Simulation summary

Li2CuAlAs2 (R3m, #160), at 10 GPa by PBEsol → average volume per atom 14.7 A^3/atom
GeSi5 (Imm2), +3.6% shear strain between [100] and [001] by r2SCAN → nearest-neighbor distance averaged over all atoms 2.347 Å, minimum first-shell distance around Ge 2.373 Å, longest Ge–neighbour distance in the first coordination sphere 2.411 Å
SnSTe, sheet by r2SCAN → nearest-neighbor distance averaged over all atoms 2.732 Å, thickness excluding van der Waals radii 3.221 Å, unit-cell edge length a 3.897 Å, average Sn-site bond length (3 nearest neighbors) 2.651 Å
Cs4CdAsP (R3m) by PBEsol → ΔE_f -0.38 eV per atom